Computed values

compound, symmetry, case, theory, remark, result
M-YTaO4, -, "(110) facet, d_slab = 9.5 Å", DFT-PBEsol, -, ionization potential 5.3 eV
ordered Sn0.125Si0.875, "P2_1/m, No. 11", -, DFT (r2SCAN), -, N(E) within ~0.4 eV of E_F 0.124 states/eV per atom
Nb2W3MoC6, Pmm2, "P substituting for C (site 4 of 6), 8.33% P", MS1, -, N(E) within ~0.4 eV of E_F 0.404 states/eV per atom
Ni7Cu2, "P-31m, No. 162", "neutral Ni monovacancy (V_Ni) (next to 6 Cu and 6 Ni), 27-site supercell, μ_Ni at the Ni-rich limit", DFT-PBEsol, -, ΔE_f 1.4 eV
Ga3B4P7, "I-4m2, No. 119", "B-site Sn (Sn_B) (site 1 of 2), x_Sn = 12.5%", MS0, -, calculated maximum gap around the Fermi energy 0.868 eV; calculated HOMO-LUMO gap 0.000 eV
La2IrGe3, "P6/mmm, No. 191", "Ir-site Ru (Ru_Ir), site fraction 1/4", DFT (r2SCAN), -, ΔE_sub 0.9 eV
ordered Zn0.5Hg0.5Se, "Cm, No. 8", -, MACE-MPA-0 (machine-learned potential), -, ΔH_f -0.4 eV per atom
HfZrIr4Zn2, P4/mmm, -, DFT (r2SCAN), -, length of lattice vector a 4.448 Å; c lattice constant 6.276 Å
Hg2PCl2, "C2/m, No. 12", -, hybrid DFT (HSE06), -, calculated maximum gap around the Fermi energy 2.530 eV; calculated HOMO-LUMO gap 2.530 eV
Nb4Mo, "I4/m, No. 87", -, DFT-PBEsol, -, N(E) within ~0.2 eV of E_F 1.118 states/eV per atom; arithmetic mean of the Voigt and Reuss shear moduli 40.51 GPa; polycrystalline Young's modulus (Hill) 113.8 GPa; C11 263.1 GPa; C12 171.2 GPa; C13 154.0 GPa
Ta2VC2, "R-3m, No. 166", "(11-20) facet, d_slab = 4.6 Å", r²SCAN+SOC, -, E_vac − E_F 3.7 eV
BiSb5Te9, "P3m1, No. 156", "neutral Te monovacancy (V_Te) (site 9 of 9), supercell size: 45 atoms", SCAN0, -, calculated maximum gap around the Fermi energy 1.208 eV; calculated HOMO-LUMO gap 1.208 eV
ordered Ta0.5Nb0.5Mo, "Cmm2, No. 35", "(010) facet, d_slab = 9.2 Å", DFT-PBEsol, -, surface energy σ 2.8 J/m2
SnCl2, "C2/m, No. 12", "free-standing 2D crystal, 1 ML", rVV10, -, electron band mass 0.48 mₑ
RbCaF3, "P4/mbm, No. 127", -, DFT (LDA), doubtful, m_h* (harmonic average over directions) 4.654 mₑ
RuAsSe, "P2_1, No. 4", -, r²SCAN+rVV10, -, cell volume per atom 18 Å³/atom
Ge7C, "Pm, No. 6", "Ge-site P (P_Ge) (site 3 of 7), site fraction 1/28", DFT (r2SCAN), -, length of lattice vector a 6.250 Å; b 3.833 Å; c lattice constant 6.580 Å; ⟨d_NN⟩ at the dopant site 1.882 Å; per-atom volume change ΔV/V_0 -0.501 %
Ta8V, "I4/mmm, No. 139", -, DFT-PBEsol, -, C33 288.0 GPa; C44 71.56 GPa; VRH Poisson's ratio 0.351; polycrystalline longitudinal sound velocity 4.292 km/s; polycrystalline transverse sound velocity 2.056 km/s; Debye temperature derived from elastic moduli 266.7 K
Ti4GeC2P, "P-6m2, No. 187", "neutral Ge interstitial (Ge_i), pure-element reservoirs, 32-atom supercell", hybrid DFT (HSE06), doubtful: it includes the strain energy of another functional's geometry, ΔE_f 3.0 eV
La2PtSe, "P6_3/mmc, No. 194", -, PET-OMAD-S (machine-learned potential), -, cell volume per atom 28 Å³/atom
Zr4FeNi, "I422, No. 97", "Ni-site Li (Li_Ni), site fraction 1/4", DFT (r2SCAN), -, N(E) within ~0.4 eV of E_F 1.090 states/eV per atom
Ag2GeSSe2, Cmc21, -, hybrid DFT (HSE06), -, cell volume per atom 25 Å³/atom
RhCo2Al4, R-3m, -, DFT-PBEsol, -, ΔH_f -0.6 eV per atom
CaScSe2, "P4/nmm, No. 129", "neutral C at an interstitial site (C_i), supercell size: 32 atoms", WC, -, N(E) within ~0.4 eV of E_F 0.322 states/eV per atom